DFT results

At the HSE06+D3 level, Al2SnI2Br4 (P1) shows an energy relative to the composition-weighted average of Al2SnI6 and Al2SnBr6 in their R3 forms of -0.139 meV per atom.